Computed values

Q: What does rev-vdW-DF2 on r2SCAN+rVV10 geometries give for one N2 molecule in low-density amorphous SiO2 (at one cell's bottleneck, in a ring of 8 Si and 8 O atoms, centred 2.37 Å from the nearest atom of the undisturbed glass, closest contact N to O 2.64 Å) (remark: not checked against measurements; the glass is a bond-switching model)?
A: The activation energy for permeation, from the gas phase to the top of the easiest path through the glass is 0.59 eV and the ETS − E_min for diffusion (TS: highest point of the easiest path through the glass, min: lowest-energy site) is 0.79 eV.

Q: What does r2SCAN on r2SCAN+rVV10 geometries give for one NH3 molecule in Si27C18O45H54 model of porous organosilicate glass (SiCOH) with two methyls for every three silicon atoms (at one cell's bottleneck, centred 2.69 Å from the nearest atom of the undisturbed glass, closest contact H to O 2.36 Å) (remark: not checked against measurements; the glass is a bond-switching model; the top is approximate, as no saddle converged)?
A: The activation energy for permeation, from the gas phase to the top of the easiest path through the glass is -0.14 eV and the ETS − E_min for diffusion (TS: highest point of the easiest path through the glass, min: lowest-energy site) is 0.11 eV.